{"formula": "Al2CuCo", "sg": "No. 31", "xc": "PET-OMat-S (machine-learned potential)", "G_VRH [GPa]": 31.62, "Young's modulus (Voigt–Reuss–Hill average) [GPa]": 88.14}